crystal & theory & remark & further energy gain over its best ordinary site (at a site where it displaces an atom of the sheet, at coarser settings) [eV] \\
\hline
defect-free freestanding 1H-WSe2 monolayer with one P atom on it & r2SCAN+rVV10 & not checked against measurements & 2.15 \\